Within r2SCAN+rVV10, Hf(NEtMe)4 adsorbed on bare bixbyite Y2O3(111) (coverage 0.52 per nm², intact) is found to have a closest bonding distance of adsorbate N to surface Y of 2.51 Å, a closest bonding distance of adsorbate Hf to surface O of 2.12 Å, a largest Hf-N bond length change, adsorbed minus free molecule of 0.165 Å, a largest C-N bond length change, adsorbed minus free molecule of 0.023 Å and a largest C-H bond length change, adsorbed minus free molecule of 0.018 Å.